| Compound | Space group | System | Method | Remark | Result |
|---|---|---|---|---|---|
| (0001)-oriented hexagonal La₂O₃ with a hydroxylated surface carrying 10.0 OH sites per nm² | - | surface O atom (bonded to 3 La, and to B of the adsorbate; 0.8 Å below the adsorbate-free surface's top heavy atom) beside reacted B2H6 (rearranged), coverage 0.83 per nm² | HSE06 ΔSCF on r²SCAN+rVV10 geometries | its lab check passed, but had no case like this; one of several forms of this termination; the surface is metastable, as it has a lower form; other products may be lower; a little less sure, as it converged slowly | core-level O 1s binding energy (from the vacuum level of the adsorbate-free surface, calibrated to one measured line) 533.78 eV |
| chlorinated α-Al₂O₃(0001) (5.1 nm⁻² terminal Cl, 5.1 nm⁻² bridging OH) | - | reaction O-H* + TiCl4 → O-TiCl3* + HCl (first ligand exchange), 1.37 nm² cell | r²SCAN+rVV10 | - | length of the new Ti-O bond in the product 2.01 Å |
| a-In₂O₃ | - | In atom (bonded to 6 O at 2.05 to 2.38 Å), defect-free, quenched sample 6 | r2SCAN | such values missed their lab check, which had only other elements; a learned potential made the glass | quadrupole coupling C_Q of ¹¹⁵In -252 MHz; field-gradient asymmetry η 0.89 |
| shorted capacitor of tetragonal (P42/nmc) HfO2 (100) between O-ended IrO2(100) electrodes | - | 8 cation planes thick, clamped to the polar phase's lattice, pseudocubic indices, fourfold axis in the plane along the polar phase's long axis, rutile IrO2 strained to fit the film, abrupt single-domain model, at the wider of its two interfaces | r²SCAN+rVV10 | not checked against measurements; the electrode is strained by up to 5.1%; the film didn't stay uniform, so its phase and any polarization are only the starting ones; an electrode reconstructed; the film reconstructed here | areal density of contacts from the film's Hf to the electrode's Ir 15.3 per nm²; shortest length of contacts from the film's Hf to the electrode's Ir 2.79 Å; mean length of contacts from the film's Hf to the electrode's Ir 3.39 Å |
| amorphous In-Ga-Zn oxide (In:Ga:Zn = 1:3:2) | - | In atom (neighbours O at 2.09, 2.09, 2.15, 2.20 and 2.24 Å; nearest metal In at 3.26 Å; 4.94 Å from the defect) at an O vacancy holding one H (charge 0; as H on metal; the missing O was bonded to 1 In and 2 Ga; nearest metals Ga at 1.8 Å, Ga at 2.0 Å, In at 2.4 Å, Zn at 3.3 Å and In at 3.6 Å) | LAK on r²SCAN geometries | not checked against measurements; a learned potential made the glass; the isotropic part lacks core polarization; this form is never the stable one in HSE06 | isotropic ¹¹⁵In hyperfine coupling 103 MHz; principal ¹¹⁵In hyperfine value (smallest in size) 100 MHz; principal ¹¹⁵In hyperfine value (middle in size) 101 MHz; principal ¹¹⁵In hyperfine value (largest in size) 106 MHz |
| diamond-cubic germanium | - | W_Ge center, net spin 2 μB at charge 0 and 1 μB at charge -1 | HISS | the spin is unsure; such values missed their lab check | vertical photoionization energy (electron release from charge -1) 0.16 eV; vertical emission energy if radiative (hole capture at charge -1) 0.91 eV; vertical photoionization energy (hole release from charge 0) 1.02 eV |
| gas-phase formation of WH₂(CH₃)₄ and CH₄ from WH(CH₃)₅ and H₂ by protonolysis | - | - | transition-state theory with Eckart tunneling on r²SCAN-D4//ωB97X-D3(BJ) | the same calculation in ωB97M-V missed its lab check on rates | log10 of the rate constant in cm³ molecule⁻¹ s⁻¹ (100 °C, high-pressure limit) -17.2; log10 of the rate constant in cm³ molecule⁻¹ s⁻¹ (200 °C, high-pressure limit) -16.2; log10 of the rate constant in cm³ molecule⁻¹ s⁻¹ (300 °C, high-pressure limit) -15.6; log10 of the rate constant in cm³ molecule⁻¹ s⁻¹ (400 °C, high-pressure limit) -15.1 |
| N on Si's site near the interface of pseudomorphic Si0.75Ge0.25 on Si(001) | - | 0.3 Å into the Si from interface 1, at a site bonded to 4 Si | HSE06 | one site in one model | net spin moment (charge state +1) 0.00 μB; length of the N atom's shortest bond, to Si (charge state +1) 2.006 Å; intrinsic atomic orbital (IAO) charge of the N atom (charge state +1) -0.79 e |
| fluorinated monoclinic HfO2(-111), with 18.3 F per nm² | - | reaction Hf* + 4 F* + THF(g) → Hf vacancy + HfF4(THF)(g) at a top Hf atom (originally bonded to 6 F; already out on the surface, 6.3 Å from its lattice site), in a rebuilt form of the surface, 1.31 nm² cell | HSE06-D3(BJ)//r²SCAN+rVV10 | not checked against measurements; the surface has many rebuilt forms, and lower ones may exist; the surface is metastable, as it has a lower form | overall reaction energy per atom removed 1.49 eV |
| wet-etch step in which H₃PO₄ in water breaks the Ge-O bond of the GeO₂ cluster model Ge(OH)₃-OGe(OH)₃ | - | 4 further explicit waters, etchant at 1 mol/L, associative path | ωB97M-V/C-PCM//B3LYP-D4 | this method missed its lab check; the change with temperature is unreliable | log10 of the Eyring rate per bond in s⁻¹ (80 °C, 1 mol/L of etchant) 4.6; log10 of the Eyring rate per bond in s⁻¹ (160 °C, 1 mol/L of etchant) 3.7 |
| Al in place of Hf at the 180° domain wall on (010) in polar orthorhombic (Pca21) Hf0.5Zr0.5O2 | - | with the tetragonal pattern kept and the polar layers in register, cations ordered in planes that alternate along c, at -1% biaxial strain across the polar axis, charge -1, defect at (0, 0, 0) of the non-polar parent's cell, one defect per 53 Å² of wall | HSE06 on r²SCAN+rVV10 geometries | not checked against measurements; the wall slides freely from some places; the wall is held partway through a step, so it depends on the defects' spacing; uncorrected for its images' field, which can attract the wall | binding energy to the wall (positive if they attract) 0.356 eV |
| tetragonal MgZnSe₂ | P4̄m2, tetragonal | Cl_Se center, an ordered alloy | HSE06 + a hydrogenic model with r²SCAN's band mass | the host's gap may be too narrow; this method missed its lab check | transition level above valence band (+1/0) 2.90 eV; transition level below conduction band (+1/0) 0.04 eV |
| clean r-TiO₂(110) | - | reaction InMe3 → InMe2* + Me* (dissociative adsorption), 1.15 nm² cell | RPBE//r²SCAN+rVV10 | not checked against measurements; sensitive to the slab's thickness | adsorption energy before reaction (negative if bound) 0.37 eV; reaction energy (from the separated reactants to the product) 0.09 eV; reaction energy (from the separated reactants to the product, at the best site found) -0.11 eV |
| ZrC | Fm-3m | Co migration by the vacancy mechanism, on C's site, paired with a vacancy of C | RPBE on r²SCAN geometries | the same calculation in r2SCAN missed its lab check | activation energy of diffusion at a fixed vacancy concentration 1.56 eV |
| tetragonal TiTaN₂ | I4₁/amd, tetragonal | Si_Ta center, an ordered alloy | r2SCAN | - | Bader charge of Si 3.05 e; magnetic moment of Si 0 μB; relaxation volume -4.5 Å³; shortest Si-N distance 1.88 Å |
| amorphous InGaZnO_x (In/Ga/Zn molar ratio 2/3/1) | - | O atom (neighbours Ga at 1.79 Å (which has 4 O), In at 2.01 Å (5 O), Zn at 2.03 Å (5 O); 2.15 Å from the defect) at an O vacancy holding one H (charge +1; as H on metal; the missing O was bonded to 2 In and 2 Ga; nearest metals In at 2.1 Å, Ga at 2.2 Å, Ga at 2.4 Å, In at 2.5 Å and Zn at 2.9 Å) | r²SCAN ΔSCF | not checked against measurements; a learned potential made the glass; without the cell's charged background, about 0.2 eV higher per unit of positive charge | core-level O 1s binding-energy shift (relative to its element's mean in the defect-free film) -0.44 eV |